Simulation summary

In4CdP4Se (11-20) in R3m, No. 160, 4.2 Å thick layer
functional: DFT-r2SCAN
electron affinity (EA): 3.5 eV

Zn3CdSe2Te2 (010) in Cm, No. 8, 6.3 Å thick layer
functional: DFT-PBEsol
electron affinity (EA): 3.7 eV

MgSeO3 (100) in Pnma, No. 62, 11.8 Å thick layer
functional: DFT-r2SCAN
electron affinity (EA): 3.1 eV

ScAlO3 in P21/m, (010) surface, 8.1 Å film
functional: HSE12s
electron affinity (EA): 1.5 eV

Li2NiO2, (0001) film, about 10 Å thick
functional: DFT-HSE06
electron affinity (EA): 0.8 eV

Ba3Na3AsSb2 (10-10) in P-62m, No. 189, 21.6 Å thick layer
functional: revTPSS
electron affinity (EA): 2.1 eV

BiScSe3 (100) in P21/m, No. 11, 13.0 Å thick layer
functional: BEEF-vdW
electron affinity (EA): 5.4 eV

AgLaCaTe3 (010) in P21/m, No. 11, 8.7 Å thick layer
functional: HSE12s
electron affinity (EA): 3.6 eV

ZrO2 in C2/m, (010) surface, 11.8 Å film
functional: DFT-HSE06
electron affinity (EA): 2.1 eV
lab value: ZrO2 (phase not stated): electron affinity = 2.07 eV

Cs2RbMnO4 in Imm2, (100) surface, 6.3 Å film
functional: DFT-PBEsol
electron affinity (EA): 1.8 eV

PtSnHfS6 in P312, No. 149, ultrathin sheet, 2 monolayers
functional: r2SCAN+rVV10
electron affinity (EA): 5.0 eV

Sc2Te3 (0001) in R-3c, No. 167, 9.9 Å thick layer
functional: HISS+SOC
electron affinity (EA): 4.6 eV

Mg2Zn3S2Te3 in R3m, (11-20) surface, 8.4 Å film
functional: DFT-PBEsol
electron affinity (EA): 3.5 eV

Ag5F4Br (100) in I4/m, No. 87, 7.8 Å thick layer
functional: BEEF-vdW
remark: doubtful: the cells may differ in a second way, such as a distortion that only some of them made, so their differences needn't come from the stated change
electron affinity (EA): 4.9 eV

As2Se3 in P-3m1, No. 164, ultrathin sheet, 1 layer thick
functional: MS1
electron affinity (EA): 4.5 eV

SnGeS2Se2 in P21/m, No. 11, ultrathin sheet, 3 monolayers
functional: rev-vdW-DF2
remark: doubtful
electron affinity (EA): 5.8 eV

Pb2SeTe in Pmmn, (100) surface, 13.3 Å film
functional: HSE12
electron affinity (EA): 3.7 eV

Tl2BeSiTe4 (100) in I-42m, No. 121, 4.2 Å thick layer
functional: DFT-PBEsol
electron affinity (EA): 4.6 eV

BiAs3Se6 in P21/m, (010) surface, 7.7 Å film
functional: DFT-r2SCAN
electron affinity (EA): 4.6 eV

Ba2CdAsBi (110) in Cmc21, No. 36, 18.3 Å thick layer
functional: HISS
electron affinity (EA): 2.0 eV

Ni3MgF8 in R-3m, No. 166, ultrathin sheet, 2 monolayers
functional: OFR2
electron affinity (EA): 4.9 eV

Cs2GeBr6 (110) in Fm-3m, No. 225, 15.1 Å thick layer
functional: DFT-HSE06
electron affinity (EA): 4.9 eV

CrMg2SrN4 (110) in Pmn21, No. 31, 8.8 Å thick layer
functional: DFT-HSE06
electron affinity (EA): 0.9 eV

NaBa2RuO6 in Fm-3m, (110) surface, 5.8 Å film
functional: HISS
electron affinity (EA): 4.5 eV

RaFAt in P4/nmm, (100) surface, 9.6 Å film
functional: DFT-r2SCAN
electron affinity (EA): 1.7 eV

Pb2MgSSe2 (100) in Imm2, No. 44, 8.1 Å thick layer
functional: DFT-PBEsol
electron affinity (EA): 3.3 eV

VCsSe2 (001) in C2/c, No. 15, 5.3 Å thick layer
functional: DFT-PBEsol
electron affinity (EA): 3.5 eV

ZrBrCl, neutral Cl-on-Br antisite defect in a sheet, 36-site supercell
functional: DFT-r2SCAN
remark: doubtful
electron affinity (EA): 3.1 eV

Pt3Hf2S7Se3, neutral Pt-on-Hf antisite defect (next to 1 S and 5 Se) in a sheet, 30-site supercell
functional: BEEF-vdW
remark: doubtful
electron affinity (EA): 5.0 eV

In2Sr3P4 (001) in Pnnm, No. 58, 4.3 Å thick layer
functional: DFT-r2SCAN
electron affinity (EA): 2.6 eV

BiAsSe3, neutral Se vacancy (next to 3 Bi) in a sheet, 45-site supercell
functional: DFT-PBEsol
remark: doubtful
electron affinity (EA): 4.9 eV

Al2AsBi (110) in I-42d, No. 122, 10.6 Å thick layer
functional: MS0
electron affinity (EA): 4.2 eV